Calculated properties

crystal; symmetry; system; method; remark; weakest principal silicon-29 hyperfine coupling [MHz]; middle principal silicon-29 HFC value by magnitude [MHz]; ²⁹Si principal hyperfine coupling constant of largest magnitude [MHz]
diamond cubic Si; Fd-3m; B on Si's site next to Pt on Si's site, charge 0, spin 1/2, about C3v symmetry, nucleus: Si with 4 Si at 2.35 to 2.38 Å, 7.83 Å from the atom with the most spin, mean of 3 alike; HSE06 hybrid DFT; the isotropic part lacks core polarization; -3.41; -3.61; -7.36